{"formula": "CoFe3Sc2O9", "sg": "Cm, No. 8", "xc": "r2SCAN+U", "calculated minimum direct band gap [eV]": 1.30}